DFT results

Crystal	Symmetry	System	Functional	Result	lab value
rhombohedral tantalum niobium carbide (TaNbC2)	R-3m	P on the C site (P_C), 1 in 14	DFT (r2SCAN)	lattice parameter along the a axis 3.199 Å; c-axis lattice parameter 15.68 Å; mean dopant-site bond length (CN = 6) 2.437 Å; lattice volume change on a per-atom basis 3.357 %	-
Si3CGe2	I-4m2	P substituting for C, 1 in 5	DFT (LDA)	lattice parameter along the a axis 3.668 Å; c-axis lattice parameter 15.43 Å; mean dopant-site bond length (CN = 4) 2.413 Å; lattice volume change on a per-atom basis 3.403 %	-
AlBN2	-	2D sheet	DFT (PBEsol)	lattice parameter along the a axis 2.849 Å; average distance from each atom to its closest neighbor 1.535 Å; separation of the outermost nuclei along the surface normal 0.000 Å; B–neighbour distance averaged over the 3 closest atoms 1.507 Å; Al–neighbour distance averaged over the 3 closest atoms 1.760 Å	-
NaS2	I-42d	-	DFT (PBE)	lattice parameter along the a axis 9.687 Å; c-axis lattice parameter 11.94 Å	a = 9.596, c = 11.788 Å (tetragonal)